Calculated properties

r2SCAN gives a Si vacancy near the interface of SiO2 on 4H-SiC(11-20) (distance to interface 2: 2.2 Å, within 4H-SiC, site coordination: 4 C) (remark: one site in one model; the defect moves or rebonds away from this site; includes a wider rearrangement of the stack; the same calculation in HSE06 missed its lab check) a transition level above valence band of 4H-SiC (+2/+1) of 0.82 eV and a transition level above valence band of 4H-SiC (+1/-1) of 1.85 eV.